We ran r²SCAN on interstitial Ru in α-Al2O3 (R-3c) (charge +2) (remark: such values missed their lab check, which had only other elements) and found that its initial-state Al 2p core-level binding-energy shift relative to the perfect crystal, averaged over 2 atoms 2.3 Å from the defect center is 1.13 eV and its initial-state Al 2p core-level binding-energy shift relative to the perfect crystal, averaged over 6 atoms 2.9 Å from the defect center is 0.86 eV.